| formula | space group | case | method | remark | result |
|---|---|---|---|---|---|
| orthorhombic Hg2Ca | #74 | - | PBEsol | - | DOS near E_F (about ±0.2 eV) 0.480 states/eV per atom |
| tetragonal ZnZr3 | #139 | - | r²SCAN+SOC | - | DOS near E_F (about ±0.2 eV) 0.673 states/eV per atom; average electron speed at the Fermi level 3.240 10⁵ m/s |
| hexagonal CuHf4N2S | #187 | - | HISS | - | DOS near E_F (about ±0.2 eV) 0.229 states/eV per atom |
| cubic SrMg3 | #225 | - | MS-B86bl | doubtful: the k-mesh, or the interpolation on it, may be too coarse | DOS near E_F (about ±0.2 eV) 0.636 states/eV per atom; average electron speed at the Fermi level 5.659 10⁵ m/s |
| cubic Zn2AuZr | #216 | - | LDA | - | DOS near E_F (about ±0.2 eV) 0.347 states/eV per atom; average electron speed at the Fermi level 6.466 10⁵ m/s |
| tetragonal GaIn2Zr3 | #123 | - | OFR2 | - | DOS near E_F (about ±0.2 eV) 0.657 states/eV per atom |
| ZrPdIn2 | P4/mmm | - | PBEsol+SOC | - | DOS near E_F (about ±0.2 eV) 0.417 states/eV per atom; average electron speed at the Fermi level 5.933 10⁵ m/s |
| hexagonal Ag4PdSr | #187 | -3% biaxial (10-10) strain at constant perpendicular cell length | PBEsol | - | DOS near E_F (about ±0.2 eV) 0.271 states/eV per atom; strain-induced change in total energy 26.93 meV per atom; mean biaxial stress (tension positive) -7.736 GPa |